monoclinic AlGaS₂Te [#9] by DFT-PBEsol → shear modulus (Hill average) 19.84 GPa, Young's modulus (Hill average) 48.01 GPa, highest zone-centre vibration of the computed cell 442.4 cm⁻¹, energy of mixing from Ga2S2Te and Al2S2Te in the I41md structure 0.733 meV/atom, Poisson's ratio (Hill average) 0.210, longitudinal speed of sound in a polycrystal 3.759 km/s
tetragonal AgCuHgPbTe₄ [#82] by PET-OMat-S (machine-learned potential) → shear modulus (Hill average) 11.40 GPa, Young's modulus (Hill average) 31.09 GPa, elastic constant C11 47.97 GPa, elastic constant C12 33.81 GPa, elastic constant C13 33.45 GPa, elastic constant C33 45.08 GPa
tetragonal HfZrCu [#123] by PET-OMat-S (machine-learned potential) → shear modulus (Hill average) 48.21 GPa, Young's modulus (Hill average) 125.9 GPa, elastic constant C11 172.6 GPa, elastic constant C12 64.41 GPa, elastic constant C13 87.26 GPa, elastic constant C33 150.7 GPa
Sr2Mg2Au2Si3Ge [C2] by PET-OMat-S (machine-learned potential) → shear modulus (Hill average) 42.23 GPa, Young's modulus (Hill average) 104.1 GPa, highest zone-centre vibration of the computed cell 387.5 cm⁻¹, energy of mixing from SrMgAuSi2 and SrMgAuGe2 in the I-4m2 structure -0.712 meV/atom, Poisson's ratio (Hill average) 0.232, longitudinal speed of sound in a polycrystal 4.457 km/s
Au3Pd2 [I4/mmm] by PET-OMAD-S (machine-learned potential) → shear modulus (Hill average) 36.83 GPa, Young's modulus (Hill average) 103.2 GPa, elastic constant C11 213.4 GPa, elastic constant C12 139.3 GPa, elastic constant C13 168.6 GPa, elastic constant C33 198.4 GPa
orthorhombic Gd₂Co₅IrPt₄ [#71] by MACE-MPA-0 (machine-learned potential) → shear modulus (Hill average) 64.99 GPa, Young's modulus (Hill average) 172.8 GPa, highest zone-centre vibration of the computed cell 235.7 cm⁻¹, energy of mixing from GdIr3Pt2 and GdCo3Pt2 in the P6/mmm structure -10.14 meV/atom, Poisson's ratio (Hill average) 0.330, longitudinal speed of sound in a polycrystal 4.371 km/s
orthorhombic Zn₂CdSe₂Te [#36] by PET-MAD-S 1.6 (machine-learned potential) → shear modulus (Hill average) 21.31 GPa, Young's modulus (Hill average) 56.09 GPa, Poisson's ratio (Hill average) 0.316, longitudinal speed of sound in a polycrystal 3.781 km/s, transverse speed of sound in a polycrystal 1.962 km/s, elastic Debye temperature 219.5 K
trigonal PbCd₂SSe₂ [#156] by MACE-MPA-0 (machine-learned potential) → shear modulus (Hill average) 20.32 GPa, Young's modulus (Hill average) 54.03 GPa, elastic constant C11 77.30 GPa, elastic constant C12 41.56 GPa, elastic constant C13 38.74 GPa, elastic constant C33 82.75 GPa
rhombohedral Cd₅ZnSSe₅ [#146] by PET-MAD-S 1.6 (machine-learned potential) → shear modulus (Hill average) 16.03 GPa, Young's modulus (Hill average) 43.58 GPa, elastic constant C11 75.69 GPa, elastic constant C12 42.95 GPa, elastic constant C13 35.98 GPa, elastic constant C33 83.88 GPa
monoclinic Sr₂Mg₂Pt₂Si₃Ge [#5] by hybrid DFT (HSE06) → shear modulus (Hill average) 53.79 GPa, Young's modulus (Hill average) 132.6 GPa, Poisson's ratio (Hill average) 0.232, longitudinal speed of sound in a polycrystal 4.863 km/s, transverse speed of sound in a polycrystal 2.871 km/s, elastic Debye temperature 351.2 K
SnCd4Se5 [I-4] by PET-OMAD-S (machine-learned potential) → shear modulus (Hill average) 5.05 GPa, Young's modulus (Hill average) 14.65 GPa, elastic constant C11 53.10 GPa, elastic constant C12 43.95 GPa, elastic constant C13 44.92 GPa, elastic constant C33 58.20 GPa
tetragonal BaCaMo₂O₈ [#82] by vdW-DF2 → shear modulus (Hill average) 26.99 GPa, Young's modulus (Hill average) 71.10 GPa, highest zone-centre vibration of the computed cell 834.1 cm⁻¹, energy of mixing from BaMoO4 and CaMoO4 in the I41/a structure 32.13 meV/atom, Poisson's ratio (Hill average) 0.317, longitudinal speed of sound in a polycrystal 4.825 km/s
hexagonal YNiGa [#194] by PET-OMat-S (machine-learned potential) → shear modulus (Hill average) 31.21 GPa, Young's modulus (Hill average) 83.70 GPa, elastic constant C11 149.8 GPa, elastic constant C12 94.53 GPa, elastic constant C13 61.56 GPa, elastic constant C33 94.72 GPa
hexagonal Nb₄N₂PAs [#187] by MACE-MPA-0 (machine-learned potential) → shear modulus (Hill average) 101.2 GPa, Young's modulus (Hill average) 270.2 GPa, elastic constant C11 345.8 GPa, elastic constant C12 185.4 GPa, elastic constant C13 250.1 GPa, elastic constant C33 462.3 GPa
CoNi8 [I4/mmm] by EAM (force field) → shear modulus (Hill average) 83.23 GPa, Young's modulus (Hill average) 216.3 GPa, elastic constant C11 317.3 GPa, elastic constant C12 73.58 GPa, elastic constant C13 148.4 GPa, elastic constant C33 241.8 GPa
tetragonal TaAgAl [#129] by PET-OMat-S (machine-learned potential) → shear modulus (Hill average) 37.51 GPa, Young's modulus (Hill average) 101.5 GPa, elastic constant C11 147.5 GPa, elastic constant C12 126.5 GPa, elastic constant C13 84.83 GPa, elastic constant C33 151.9 GPa